DFT results

transition-state theory on HSE06-D3(BJ)//r2SCAN+rVV10 gives tetrakis(ethylmethylamido)hafnium adsorbed on methylated amorphous SiO2 (a model of SiOCH), with 2.8 Si-CH3 and 1.4 OH per nm² (1.45 nm² cell, gas at 10 Pa) (remark: not checked against measurements; one patch of a glass that a learned potential made; the slab may have a lower form) a log10(θ) at adsorption-desorption equilibrium for the intact molecule, 250 °C, reactions ignored of -5.8.